Q: What does MACE-MPA-0+D3(BJ) (machine-learned potential) give for BaSr2Pb3S6 (space group C2/m, #12)?
A: The G_H is 28.06 GPa, the Young's modulus (Voigt–Reuss–Hill average) is 70.83 GPa, the ν (Hill average) is 0.262, the polycrystalline P-wave velocity is 3.917 km s⁻¹, the S-wave velocity of the polycrystalline material is 2.223 km s⁻¹ and the Debye temperature Θ_D from the average sound velocity is 243.9 K.

Q: What does GGA-PBEsol give for CsRbKAt3 (space group C2/m)?
A: The electron effective mass is 0.27 m_e.